Computed values

- PbS2 (space group #140): LC-ωPBE theoretical band-gap energy 5.23 eV
- Ti4Mo (space group #12): HSE06 theoretical band-gap energy 0.00 eV
- Ta8In (space group #139), on the lattice of Ta8Al: AM05 theoretical band-gap energy 0.00 eV
- Ca2O2Br3 (space group #12): HSE06 theoretical band-gap energy 0.00 eV
- NbSe2Br2 (space group #12), on the lattice of NbSe2I2: HISS theoretical band-gap energy 2.39 eV
- ordered TiTe2.5Se0.5 (space group #6): HSE06+D3(BJ) theoretical band-gap energy 0.00 eV
- Mg2ZnSTe2 (space group #44): PBEsol+D3(BJ) theoretical band-gap energy 1.59 eV
- Cd5SnS5Te (space group #156), on the lattice of Pb5SnS5Te: PBEsol theoretical band-gap energy 0.53 eV
- Na2AgTlBr6 (space group R3): HSE06 theoretical band-gap energy 1.59 eV
- CrPt5 (space group P4/mmm): r2SCAN+rVV10 theoretical band-gap energy 0.00 eV
- Al3PAs2 (space group #44), +3% biaxial strain in the (001) plane: HSE06 theoretical band-gap energy 1.84 eV
- SrPb3Te4 (space group #65): LDA theoretical band-gap energy 0.98 eV
- BeZnSe2 (space group #156), -4.5% uniaxial strain along [0001], other dimensions held: RS-DDH theoretical band-gap energy 3.74 eV
- Zr3CN2 (space group #189): HISS theoretical band-gap energy 0.00 eV
- TiZr2S3Se3 (space group P3m1): LDA (remark: doubtful: the gap is so narrow that the bands may be crossed or inverted) theoretical band-gap energy 0.12 eV
- Pb2Ge3 (space group #160): HSE06 theoretical band-gap energy 0.00 eV
- BiCuO4 (space group #65), -1% biaxial strain in the (001) plane: HSE06 theoretical band-gap energy 0.00 eV
- CaZn (space group #221): PBEsol theoretical band-gap energy 0.00 eV
- GaAl2As2P (space group #8): HSE06 theoretical band-gap energy 2.08 eV
- ZnIn2SeS3 (space group #8): LDA theoretical band-gap energy 1.08 eV
- CuCrO2 (space group #63), at 4.5 GPa: DD-r2SCANH theoretical band-gap energy 2.84 eV; vs lab value: CuCrO2 (R-3m) at ambient pressure: band gap 3.2 eV
- SrNb2Pt2 (space group #139): r2SCAN+SOC theoretical band-gap energy 0.00 eV
- ordered Ba0.5Sr1.5Zn (space group #99), -1% uniaxial strain along [001]: r2SCAN theoretical band-gap energy 0.00 eV
- WIr (space group Cmmm), on the lattice of VIr: HISS+SOC theoretical band-gap energy 0.00 eV